DFT results

gamma′-Ni3Al, Nb_Al, 1 in 8 / DFT-PBEsol / substitution energy: 0.0 eV
Sc5RhPd4 (101) (space group P4/mmm, #123), 12.8 Å film / r²SCAN+SOC / theoretical band gap: 0.0 eV
HgZnS2 (space group Pna21), (010) surface, 11.9 Å film / DFT-r2SCAN / ionization energy: 6.1 eV
MgCu3Zn2 (space group P63/mmc, #194) / DFT-r2SCAN / density of states within about 0.4 eV of the Fermi level: 0.235 states/eV per atom
SrRu2IrGa4 (space group R-3m, #166), Ru_Sr×, 32-atom cell / r²SCAN+SOC / density of states within about 0.4 eV of the Fermi level: 0.593 states/eV per atom
Y2Ir4CuP3 (space group P-4m2) / HISS / density of states within about 0.4 eV of the Fermi level: 0.203 states/eV per atom
ordered LaZnSi0.75Ge0.25 (space group C2, #5) / MACE-MPA-0 (machine-learned potential) / transverse speed of sound in a polycrystal: 2.888 km/s / elastic Debye temperature: 335.7 K
MgGaAs (100) (space group C2, #5), 14.8 Å film / DFT-HSE06 / mean distance to the nearest neighbour: 2.542 Å / distance between the film's outermost nuclei: 13.86 Å / shortest distance between two atoms: 2.441 Å
Rb4K2Fe2O5 (space group Cm, #8) / rev-vdW-DF2+U / largest spin moment on one atom: 3.666 μB
MgLa2SiO6 (space group I4/m), Au substituting for Mg, 1 in 4 / DFT-PBEsol / net spin moment of the cell: 1 μB / largest spin moment on one atom: 0.453 μB
TiRhPdCu (space group Pmmm), Zr substituting for Ti, 1 in 8 / optPBE-vdW (remark: doubtful: it includes the strain energy of another functional's geometry) / substitution energy: -0.3 eV
LaNiO3 (space group R-3c) / PBEsol+DMFT / largest lasting moment of a d shell in the paramagnet: 0.541 μB / largest instantaneous moment of a d shell: 1.343 μB
In7P4Sb3 (space group P1), neutral P vacancy (site 4 of 4), 28-atom cell, from the pure elements / r²SCAN+D3(BJ)+SOC (remark: doubtful: it includes the strain energy of another functional's geometry) / formation energy: 2.6 eV
Ca2MgPt7P3 (space group I-4m2, #119), Mg_i×, 26-atom cell / MS-B86bl / density of states within about 0.4 eV of the Fermi level: 0.301 states/eV per atom
Ti5InGa2 (space group I4/mcm, #140), In_Ti× (14-fold site), 32-atom cell / optPBE-vdW / density of states within about 0.4 eV of the Fermi level: 1.204 states/eV per atom
EuCu3Mn4O12 (space group Im-3, #204) / DFT-r2SCAN (remark: not the ground state) / density of states within about 0.4 eV of the Fermi level: 0.376 states/eV per atom / spin polarisation near the Fermi level: 64.06 % / largest spin moment on one atom: 6.062 μB